Task: estimate the r²SCAN+rVV10 result for P6/mmm BaAg5(11-21) on Pnna SnWO4(010).
Answer: shortest distance across 2.48 Å and interface dipole -0.629 eV

Q: What does r²SCAN+rVV10 give for Fm-3m Pd(111) on Cmcm Al2TiO5(010) (remark: this method failed a lab check: work of separation)?
A: The work of separation is 1.08 J/m².

Q: What does r²SCAN+rVV10 give for tetragonal Pt2Si (100) on a cubic CdSe (100) substrate (remark: this method failed a lab check: work of separation)?
A: The work of separation is 1.43 J/m².

Task: estimate the r²SCAN+rVV10 with HSE06 band edges result for a tetragonal AgInS2 (101)/cubic GaSb (110) heterostructure.
Answer: valence offset (film less substrate) -1.19 eV and conduction offset (film less substrate) -0.354 eV